Calculated properties

1. V12Mo2SiGe (Fm-3, no. 202): LDA (remark: doubtful: it includes the strain energy of another functional's geometry) alloy formation enthalpy from the Pm-3 parent compounds V6MoSi and V6MoGe -0.473 meV atom⁻¹